First-principles data

When AgCuAl2 (Cm) is calculated with HSE06 hybrid DFT, the density of states within about 0.2 eV of the Fermi level is 0.282 states/eV per atom and the mean Fermi velocity is 10.12 10⁵ m/s. We ran OFR2 on IrNiIn4 (P4/mmm) (on the lattice of IrNiSn4) and found that its density of states within about 0.2 eV of the Fermi level is 0.472 states/eV per atom. We ran r2SCAN meta-GGA on tetragonal Ag2Li4La (I4/mmm, #139) and found that its density of states within about 0.2 eV of the Fermi level is 0.575 states/eV per atom. When orthorhombic Sn2GePb5 (Cmm2, #35) (ε_biax = +1% in the (001) plane) is calculated with r2SCAN meta-GGA, the density of states within about 0.2 eV of the Fermi level is 0.201 states/eV per atom, the energy relative to the unstrained cell is 0.990 meV/atom and the mean in-plane stress, positive in tension is 0.398 GPa. We ran HSE06 hybrid DFT on rhombohedral W4C3 (R3m, #160) and found that its density of states within about 0.2 eV of the Fermi level is 0.389 states/eV per atom. When monoclinic PtSeTe (C2/m, #12) (shear strain of +0.75% between the [010] and [001] directions) is calculated with r²SCAN+D3(BJ), the density of states within about 0.2 eV of the Fermi level is 0.334 states/eV per atom, the energy relative to the unstrained cell is 0.229 meV/atom and the shear stress is 0.415 GPa. When tetragonal CuTiHf (P4/nmm, #129) is calculated with DFT (PBEsol), the density of states within about 0.2 eV of the Fermi level is 0.612 states/eV per atom, the shear modulus (Hill average) is 59.25 GPa, the Young's modulus (Hill average) is 154.8 GPa, the elastic constant C11 is 213.5 GPa, the elastic constant C12 is 78.25 GPa and the elastic constant C13 is 108.6 GPa. When tetragonal Al2Ag4TiSc (P4/mmm, #123) is calculated with r²SCAN+rVV10, the density of states within about 0.2 eV of the Fermi level is 0.315 states/eV per atom.